DFT results

| compound | symmetry | system | method | result |
|---|---|---|---|---|
| RuMoWV | F-43m | - | HSE06 | N(E) within ~0.2 eV of EF 0.716 states/eV per atom; mean magnitude of the group velocity on the Fermi surface 4.361 10⁵ m/s |
| W2ZrSSe5 | Cm | - | GFN1-xTB (tight binding) | N(E) within ~0.2 eV of EF 0.333 states/eV per atom; Voigt–Reuss–Hill shear modulus 21.83 GPa; E_VRH 57.02 GPa; Poisson's ratio (Voigt–Reuss–Hill average) 0.306 |
| Ta2CB | P-6m2 | - | HSE03 | N(E) within ~0.2 eV of EF 0.221 states/eV per atom; mean magnitude of the group velocity on the Fermi surface 6.556 10⁵ m/s |
| CdMgLi2 | Fm-3m | constrained to the Li2MgIn lattice | r²SCAN | N(E) within ~0.2 eV of EF 0.334 states/eV per atom; mean magnitude of the group velocity on the Fermi surface 10.46 10⁵ m/s; direction-averaged ωp 7.380 eV; orientation-averaged ρλ product 9.943 10⁻¹⁶ Ω m² |